First-principles data

Within GGA-PBEsol, a neutral O-site vacancy (site 3 of 6) in K₂Cu₃Se₄O₁₂ in P1̄ (relative to the pure elements, supercell of 42 atoms) (remark: doubtful) is found to have a defect formation energy of 1.52 eV.
gallium(II) oxide in Immm was studied in GGA-PBEsol, where its volume equals 13.4 Å³/atom.
Within r²SCAN+rVV10, the (101̄0) NiAs-type aluminum monophosphide surface (t_film = 18.6 Å) is found to have a density of states within about 0.2 eV of the Fermi energy of 0.150 states/eV per atom.
Ag₂AsS₃ in Imm2 was studied in r²SCAN, where its formation energy from the elements equals -0.15 eV atom⁻¹.